- GaCl (C2/m), +1.2% shear strain between [100] and [010]: optPBE-vdW E_strained − E_unstrained 0.140 meV/atom, shear stress τ 0.134 GPa